{"formula": "Hf₄Zr₂C₃N₃", "sg": "C2/m", "xc": "LDA", "ΔEf [eV atom⁻¹]": -1.49}
{"formula": "zircon-type YAsO₄", "xc": "SevenNet-l3i5 (machine-learned potential)", "G_VRH [GPa]": 52.24, "VRH-averaged elastic modulus E [GPa]": 137.4, "elastic modulus C11 [GPa]": 213.0, "elastic modulus C12 [GPa]": 39.97, "elastic modulus C13 [GPa]": 86.26, "elastic modulus C33 [GPa]": 296.2}
{"formula": "ZrTaN2", "sg": "P-6m2", "case": "neutral Ta-on-Zr antisite, 36-atom cell, from the pure elements", "xc": "revPBE", "remark": "doubtful: it includes the strain energy of another functional's geometry", "formation energy E_f [eV]": 1.17}
{"formula": "Li₄Ag₄SO₃", "sg": "Imm2", "xc": "PBEsol", "remark": "doubtful: it includes the strain energy of another functional's geometry", "mixing energy relative to LiAgO and LiAgS in the I4/mmm structure [meV atom⁻¹]": 49.90}
{"formula": "1T-SnSe2", "sg": "P-3m1", "case": "sheet, 3 layers", "xc": "PBE+D3(BJ)", "mean NN distance [Å]": 2.730, "distance between the outermost atomic planes [Å]": 15.24, "average spacing between adjacent layers [Å]": 6.021}
{"formula": "PbSi₂Ge₂C₅", "sg": "R3m", "xc": "GFN1-xTB (tight binding)", "atomic volume [Å3/atom]": 12.8}
{"formula": "ordered Ca₀.₅Sr₀.₅F₂", "sg": "R3̄m", "case": "La atom occupying a Ca lattice site (La(Ca)), sublattice concentration 1/4", "xc": "PBEsol", "lattice parameter along the a axis [Å]": 4.018, "lattice parameter c [Å]": 19.69, "average bond length at the dopant site (8 nearest neighbors) [Å]": 2.439, "relative variation of the volume per atom [%]": 4.403}
{"formula": "MgSn₂O₄", "sg": "Imma", "case": "neutral O vacancy (V(O)) (3-fold site), 28-atom supercell, elemental reference states", "xc": "MACE-MPA-0 (machine-learned potential)", "formation energy E_f [eV]": 3.28}
{"formula": "Nb₃S₄", "sg": "P6₃/m", "case": "(0001) slab, t_film = 8.4 Å", "xc": "r²SCAN+SOC", "remark": "doubtful: it includes the strain energy of another functional's geometry", "surface energy γ [J/m2]": 1.22}
{"formula": "ThSc3As4", "sg": "Pm-3m", "case": "Sn substituting for As (next to 6 Sc), 6.25% Sn", "xc": "r2SCAN", "N(E) within ~0.4 eV of EF [states/eV per atom]": 0.261}
{"formula": "ordered Mg₀.₅Zn₀.₅Te", "sg": "R3m", "case": "(112̄0) slab, t_film = 4.4 Å", "xc": "HSEsol", "calculated bandgap [eV]": 3.41}
{"formula": "ordered AlTe₀.₅Se₀.₅", "sg": "P6₃mc", "case": "As atom occupying a Se lattice site (As(Se)), sublattice concentration 1/8", "xc": "HSEsol", "calculated largest gap near EF [eV]": 0.849, "calculated energy of the lowest unoccupied state relative to the highest occupied state [eV]": 0.000}
{"formula": "BiSbTe₃", "sg": "R3m", "case": "atomically thin sheet, 2L", "xc": "r²SCAN+rVV10", "remark": "doubtful", "ionization potential [eV]": 5.13}
{"formula": "CuSi2N3", "sg": "Cmc21", "case": "(110) surface, 9.5 Å film", "xc": "HSE06", "ionization potential [eV]": 5.50}
{"formula": "AlVC₂", "sg": "P3m1", "xc": "PBE", "N(E) within ~0.4 eV of EF [states/eV per atom]": 0.231}
{"formula": "SiC", "sg": "P-6m2", "case": "neutral Si-on-C antisite (site 1 of 2), 36-atom cell, Si-rich", "xc": "rev-vdW-DF2", "formation energy E_f [eV]": 2.49}
{"formula": "Cs₂FI", "sg": "R3̄m", "case": "(112̄0) slab, t_film = 7.2 Å", "xc": "PBE", "surface energy γ [J/m2]": 0.09}
{"formula": "ordered Ba₀.₅Sr₀.₅FI", "sg": "P2₁/m", "case": "O atom occupying a F lattice site (O(F)) (next to 1 Ba, 2 F and 2 Sr), sublattice concentration 1/8", "xc": "PBE", "M_tot per cell [Bohr magnetons]": 1, "largest atomic spin magnetic moment [Bohr magnetons]": 0.651}
{"formula": "NaCl-type MgSe", "case": "(110) slab, t_film = 7.8 Å", "xc": "vdW-DF", "ionization potential [eV]": 5.18}
{"formula": "zinc blende AlP", "sg": "F4̄3m", "case": "Se atom occupying a P lattice site (Se(P)), sublattice concentration 1/27", "xc": "PBEsol", "remark": "doubtful: it includes the strain energy of another functional's geometry", "ΔE_sub [eV]": 0.35}
{"formula": "cotunnite-type CaH₂", "sg": "Pnma", "case": "(010) slab, t_film = 8.8 Å", "xc": "HSE06@PBE", "electron affinity χ [eV]": 0.88}
{"formula": "NbSeTe", "sg": "P3m1", "case": "neutral Se vacancy (site 3 of 4), 36-atom cell, from the pure elements", "xc": "PBE+D3(BJ)", "formation energy E_f [eV]": 2.77}
{"formula": "Ga2AlN2As", "sg": "P3m1", "case": "Sn substituting for Al, 1 in 4", "xc": "PET-MAD-S 1.6 (machine-learned potential)", "ΔE_sub [eV]": 3.72}
{"formula": "ordered Na₀.₇₅Li₀.₂₅S", "sg": "P3m1", "case": "N atom occupying a S lattice site (N(S)) (site 4 of 8), 12.5% N doping", "xc": "PBE+D3(BJ)", "calculated energy of the lowest unoccupied state relative to the highest occupied state [eV]": 0.000}